Computed values

transition-state theory with Eckart tunneling on ωB97M-V//ωB97X-D3(BJ) predicts that the gas-phase ligand exchange Mo(CH2CHCH2)Cp(CO)2 + AlH3 → MoHCp(CO)2 + AlH2(CH2CHCH2) (remark: not checked against measurements; one step's saddle wasn't found in DFT; the pair may be trapped as a complex) has a base-10 logarithm of the high-pressure-limit probability of reaction per collision at 100 °C of -14.4, a base-10 logarithm of the high-pressure-limit probability of reaction per collision at 200 °C of -11.6, a base-10 logarithm of the high-pressure-limit probability of reaction per collision at 300 °C of -10.3 and a base-10 logarithm of the high-pressure-limit probability of reaction per collision at 400 °C of -9.4.